{"formula": "V4SeS7", "sg": "R3m", "xc": "r²SCAN+D3(BJ)", "D_calc [g/cc]": 3.859, "mean nearest-neighbor separation [angstrom]": 2.341, "a-axis length [angstrom]": 6.514, "cell length c [angstrom]": 17.82, "average distance from Se to its 3 nearest neighbors [angstrom]": 2.515, "average distance from S to its 3 nearest neighbors [angstrom]": 2.350}